When hcp Ag (P63/mmc, no. 194) (+2% uniaxial strain along [1-100]) is calculated with revPBE, the density of states within about 0.2 eV of the Fermi level is 0.289 states/eV per atom, the mean Fermi velocity is 13.38 10⁵ m/s, the Drude plasma energy (mean over directions) is 8.918 eV, the resistivity times mean free path, ρλ (mean over directions) is 8.718 10⁻¹⁶ Ω m² and the uniaxial stress, positive in tension is 1.766 GPa. Measurements on unstrained Ag (Fm-3m) find a plasma energy of 9.12 eV (Drude model).
When PtGe (P63/mmc) is calculated with LDA, the density of states within about 0.2 eV of the Fermi level is 0.442 states/eV per atom and the mean Fermi velocity is 7.774 10⁵ m/s.